Ti4NiRu intermetallic in P4/mmm, no. 123 by r²SCAN → unscreened plasma energy of free electrons 4.05 eV, least unscreened plasma energy over polarisations 3.02 eV, lowest plasmon 11.52 eV, sunlight absorbed by an opaque piece 41 %, daylight through a 10 nm film 16 %, width of hyperbolic range 0.00 eV
ZrRhGa4 in Cmcm by r²SCAN → unscreened plasma energy of free electrons 4.02 eV, least unscreened plasma energy over polarisations 2.81 eV, lowest plasmon 15.09 eV, sunlight absorbed by an opaque piece 41 %, daylight through a 10 nm film 17 %, width of hyperbolic range 0.00 eV
Ti3Rh2Sn3 intermetallic in P-62m, no. 189 by r²SCAN → unscreened plasma energy of free electrons 3.19 eV, lowest plasmon 14.47 eV, sunlight absorbed by an opaque piece 42 %, daylight through a 10 nm film 20 %, mean interband ε2 from 800 to 2500 nm 43
Ti3MnCo4 in R-3m by r²SCAN → unscreened plasma energy of free electrons 3.08 eV, lowest plasmon 15.85 eV, sunlight absorbed by an opaque piece 47 %, daylight through a 10 nm film 15 %, width of hyperbolic range 0.00 eV, mean interband ε2 from 800 to 2500 nm 24
Sr2PdZn4Ga3 in P-4m2 by r²SCAN → unscreened plasma energy of free electrons 4.91 eV, least unscreened plasma energy over polarisations 3.53 eV, lowest plasmon 11.97 eV, plasmonic quality −ε1/ε2 at 633 nm 0.36, sunlight absorbed by an opaque piece 34 %, daylight through a 10 nm film 25 %
CaAu in Cmcm by r²SCAN → unscreened plasma energy of free electrons 4.87 eV, least unscreened plasma energy over polarisations 4.07 eV, lowest plasmon 8.13 eV, plasmonic quality −ε1/ε2 at 633 nm 0.86, sunlight absorbed by an opaque piece 39 %, daylight through a 10 nm film 52 %
NiPd3As8 in R-3 by r²SCAN → unscreened plasma energy of free electrons 2.19 eV, lowest plasmon 19.83 eV, sunlight absorbed by an opaque piece 42 %, daylight through a 10 nm film 13 %, width of hyperbolic range 0.00 eV, mean interband ε2 from 800 to 2500 nm 30
Ba2Zn4SnSi3 in P-4m2 by r²SCAN → unscreened plasma energy of free electrons 4.38 eV, least unscreened plasma energy over polarisations 1.14 eV, lowest plasmon 12.45 eV, sunlight absorbed by an opaque piece 44 %, daylight through a 10 nm film 20 %, width of hyperbolic range 0.33 eV
hafnium niobium silicide HfNbSi in Pnma, no. 62 by r²SCAN → unscreened plasma energy of free electrons 3.16 eV, least unscreened plasma energy over polarisations 2.76 eV, lowest plasmon 19.14 eV, sunlight absorbed by an opaque piece 45 %, daylight through a 10 nm film 22 %, width of hyperbolic range 0.00 eV
NiPdPt2 intermetallic in P4/mmm, no. 123 by r²SCAN → unscreened plasma energy of free electrons 6.98 eV, least unscreened plasma energy over polarisations 6.09 eV, lowest plasmon 23.30 eV, plasmonic quality −ε1/ε2 at 633 nm 0.92, sunlight absorbed by an opaque piece 24 %, daylight through a 10 nm film 21 %
Nb4GeC2 in Cmcm, no. 63 by r²SCAN → unscreened plasma energy of free electrons 3.23 eV, least unscreened plasma energy over polarisations 2.86 eV, lowest plasmon 21.39 eV, plasmonic quality −ε1/ε2 at 633 nm 0.03, sunlight absorbed by an opaque piece 41 %, daylight through a 10 nm film 20 %
palladium bismuth phosphide Pd6Bi2P in Fm-3m, no. 225 by r²SCAN → unscreened plasma energy of free electrons 4.33 eV, lowest plasmon 12.60 eV, plasmonic quality −ε1/ε2 at 633 nm 0.13, sunlight absorbed by an opaque piece 37 %, daylight through a 10 nm film 20 %, mean interband ε2 from 800 to 2500 nm 48
Ba2Au5Zn5 intermetallic in Amm2, no. 38 by r²SCAN → unscreened plasma energy of free electrons 3.68 eV, least unscreened plasma energy over polarisations 3.07 eV, plasmonic quality −ε1/ε2 at 633 nm 0.55, sunlight absorbed by an opaque piece 34 %, daylight through a 10 nm film 29 %, width of hyperbolic range 0.00 eV
BaMgAu2Ga in I-4m2 by r²SCAN → unscreened plasma energy of free electrons 4.63 eV, least unscreened plasma energy over polarisations 3.38 eV, lowest plasmon 9.61 eV, plasmonic quality −ε1/ε2 at 633 nm 0.99, sunlight absorbed by an opaque piece 33 %, daylight through a 10 nm film 37 %
strontium lanthanum yttrium selenide Sr2LaYSe4 in P2/m, no. 10 by r²SCAN+rVV10 → unscreened plasma energy of free electrons 3.97 eV, least unscreened plasma energy over polarisations 3.42 eV, lowest plasmon 1.89 eV, width of clear window above plasmon 0.00 eV, sunlight absorbed by an opaque piece 59 %, daylight through a 10 nm film 83 %
barium rhodium bismuth antimonide Ba2Rh4BiSb3 in P-4m2, no. 115 by r²SCAN → unscreened plasma energy of free electrons 3.72 eV, least unscreened plasma energy over polarisations 1.84 eV, lowest plasmon 12.68 eV, plasmonic quality −ε1/ε2 at 633 nm 0.16, sunlight absorbed by an opaque piece 44 %, daylight through a 10 nm film 41 %
La4RhIn12 intermetallic in Im-3m, no. 229 by r²SCAN → unscreened plasma energy of free electrons 3.39 eV, lowest plasmon 12.00 eV, plasmonic quality −ε1/ε2 at 633 nm 0.37, sunlight absorbed by an opaque piece 35 %, daylight through a 10 nm film 19 %, mean interband ε2 from 800 to 2500 nm 47
Zn2Ga3Al in Cmmm by r²SCAN → unscreened plasma energy of free electrons 11.37 eV, least unscreened plasma energy over polarisations 11.23 eV, lowest plasmon 13.68 eV, plasmonic quality −ε1/ε2 at 633 nm 1.7, sunlight absorbed by an opaque piece 11 %, daylight through a 10 nm film 10 %
lanthanum magnesium silicide LaMgSi3 in Cmcm, no. 63 by r²SCAN → unscreened plasma energy of free electrons 3.76 eV, least unscreened plasma energy over polarisations 3.12 eV, lowest plasmon 14.50 eV, plasmonic quality −ε1/ε2 at 633 nm 0.26, sunlight absorbed by an opaque piece 40 %, daylight through a 10 nm film 30 %
Sc4IrZn2Ga in R-3m by r²SCAN → unscreened plasma energy of free electrons 3.03 eV, least unscreened plasma energy over polarisations 2.75 eV, lowest plasmon 13.75 eV, sunlight absorbed by an opaque piece 48 %, daylight through a 10 nm film 29 %, width of hyperbolic range 0.00 eV
Ta4Nb3Au in Pmmm by r²SCAN → unscreened plasma energy of free electrons 5.17 eV, least unscreened plasma energy over polarisations 4.43 eV, lowest plasmon 20.91 eV, plasmonic quality −ε1/ε2 at 633 nm 0.43, sunlight absorbed by an opaque piece 33 %, daylight through a 10 nm film 23 %
BaLa5In4 intermetallic in P4/mmm, no. 123 by r²SCAN → unscreened plasma energy of free electrons 2.31 eV, least unscreened plasma energy over polarisations 0.99 eV, lowest plasmon 10.01 eV, plasmonic quality −ε1/ε2 at 633 nm 0.29, sunlight absorbed by an opaque piece 38 %, daylight through a 10 nm film 26 %
gold indium antimonide Au2InSb in Pm, no. 6 by r²SCAN → unscreened plasma energy of free electrons 7.42 eV, least unscreened plasma energy over polarisations 6.58 eV, lowest plasmon 11.10 eV, plasmonic quality −ε1/ε2 at 633 nm 1.2, sunlight absorbed by an opaque piece 21 %, daylight through a 10 nm film 17 %
Cu8ZnIn3 intermetallic in R3m, no. 160 by r²SCAN → unscreened plasma energy of free electrons 6.97 eV, lowest plasmon 12.36 eV, plasmonic quality −ε1/ε2 at 633 nm 0.82, sunlight absorbed by an opaque piece 27 %, daylight through a 10 nm film 20 %, width of hyperbolic range 0.00 eV
MgAg5In2 intermetallic in I4/mmm, no. 139 by r²SCAN → unscreened plasma energy of free electrons 7.82 eV, least unscreened plasma energy over polarisations 7.68 eV, lowest plasmon 8.56 eV, plasmonic quality −ε1/ε2 at 633 nm 2.3, sunlight absorbed by an opaque piece 19 %, daylight through a 10 nm film 34 %
PtAu2Sn6 in P-31m by r²SCAN → unscreened plasma energy of free electrons 5.21 eV, least unscreened plasma energy over polarisations 5.13 eV, lowest plasmon 12.52 eV, plasmonic quality −ε1/ε2 at 633 nm 0.45, sunlight absorbed by an opaque piece 28 %, daylight through a 10 nm film 16 %
magnesium palladium antimonide MgPd8Sb2 in Immm, no. 71 by r²SCAN → unscreened plasma energy of free electrons 4.48 eV, least unscreened plasma energy over polarisations 3.96 eV, plasmonic quality −ε1/ε2 at 633 nm 0.40, sunlight absorbed by an opaque piece 36 %, daylight through a 10 nm film 26 %, width of hyperbolic range 0.00 eV
SrCu2Ga2 in I4/mmm by r²SCAN → unscreened plasma energy of free electrons 6.25 eV, least unscreened plasma energy over polarisations 4.77 eV, lowest plasmon 12.50 eV, plasmonic quality −ε1/ε2 at 633 nm 1.4, sunlight absorbed by an opaque piece 27 %, daylight through a 10 nm film 33 %
Nb5WMo6 intermetallic in Immm, no. 71 by r²SCAN → unscreened plasma energy of free electrons 7.75 eV, least unscreened plasma energy over polarisations 7.48 eV, lowest plasmon 11.01 eV, plasmonic quality −ε1/ε2 at 633 nm 0.16, sunlight absorbed by an opaque piece 33 %, daylight through a 10 nm film 20 %
Mg3Au2Zn4 intermetallic in C2/m, no. 12 by r²SCAN → unscreened plasma energy of free electrons 7.25 eV, least unscreened plasma energy over polarisations 6.42 eV, lowest plasmon 10.94 eV, plasmonic quality −ε1/ε2 at 633 nm 1.0, sunlight absorbed by an opaque piece 21 %, daylight through a 10 nm film 23 %
Y2Pt9Sn intermetallic in P4/mmm, no. 123 by r²SCAN → unscreened plasma energy of free electrons 3.54 eV, least unscreened plasma energy over polarisations 3.18 eV, lowest plasmon 12.94 eV, sunlight absorbed by an opaque piece 43 %, daylight through a 10 nm film 14 %, width of hyperbolic range 0.00 eV
MgRhPtGa intermetallic in F-43m, no. 216 by r²SCAN → unscreened plasma energy of free electrons 5.35 eV, lowest plasmon 18.35 eV, plasmonic quality −ε1/ε2 at 633 nm 0.15, sunlight absorbed by an opaque piece 43 %, daylight through a 10 nm film 34 %, mean interband ε2 from 800 to 2500 nm 24